WC run on (110) TiTaRu2 surface in P4/mmm, tetragonal, 6.5 Å slab finished: work function = 4.38 eV
GGA-PBE run on L12 AuPd3 in Pm-3m, (111) surface, 6.8 Å film finished: work function = 5.31 eV
GGA-PBEsol run on (100) RuNiSi2 surface in P21, monoclinic, 13.7 Å slab finished: work function = 4.45 eV
HSE06 hybrid DFT run on CdH2 in Fm-3m, (111) surface, 17.5 Å film (remark: doubtful: the cells may differ in a second way, such as a distortion that only some of them made, so their differences needn't come from the stated change) finished: work function = 3.52 eV